First-principles data

Within PBE, the (110) surface of YInN2 in P4/mmm, #123 (t_film = 4.8 Å) (remark: doubtful: it includes the strain energy of another functional's geometry) is found to have a specific surface energy of 0.70 J/m^2. The (010) surface of Al2B3P5 in Cm, #8 (t_film = 3.4 Å) was studied in PET-MAD-S 1.6 (machine-learned potential), where its specific surface energy equals 0.83 J/m^2.